Sb4Sc7Zr [#121] / DFT (r2SCAN) / density ρ: 5.326 g/cm^3 / mean nearest-neighbour (NN) spacing: 2.956 angstrom / lattice parameter a: 5.975 angstrom / c: 15.60 angstrom / Sc–neighbour distance averaged over the 5 closest atoms: 3.005 angstrom / Zr–neighbour distance averaged over the 5 closest atoms: 3.000 angstrom
wurtzite ZnO [P63mc], +3% shear strain between [0001] and [11-20] / DFT (r2SCAN) / average κL at 300 K: 46.76 W/(m K) / κL (⊥ c, 300 K): 44.70 W/(m K) / κL along the c axis at 300 K: 50.88 W/(m K) / average lattice thermal conductivity of the isotopically pure crystal at 300 K: 51.90 W/(m K); vs expt.: unstrained ZnO (P63mc): thermal conductivity = 54 W/(m K) (single crystal, along c, 300 K); unstrained ZnO (hexagonal, P63mc): thermal conductivity = 54 W/(m K) (300 K, mean over crystal axes); unstrained ZnO (wurtzite, P63mc): thermal conductivity = 60 W/(m K) (in the basal plane)